Computed values

Cu2MoTi3 (P4/mmm, No. 123) was studied in PBEsol, where its energy of formation equals -0.11 eV/atom.
VHfS2Se2 (Pm, No. 6) was studied in vdW-DF2 (remark: doubtful: it includes the strain energy of another functional's geometry), where its energy of formation equals -1.10 eV/atom.